Crystal  Case  Method  Transition-state shift in the cell's outward dipole moment, referenced to the surface before the step [e Å]  Hirshfeld charge on the reacting Si atom at the transition state [e]  Shift in the out-of-plane dipole per cell relative to the pre-step surface (positive toward vacuum, after reaction and loss of any volatile product) [e Å]
(100) silicon with a 2×1 dimer reconstruction and every dimer atom singly Cl-terminated  etch step (*Si)2(*SiCl)Si• + Cl2(g) → (*Si)2(*SiCl)SiCl + Cl(g) (the dangling bond taking Cl from Cl2), simulation cell of 1.18 nm²  r2SCAN+rVV10  0.01  0.04  -0.04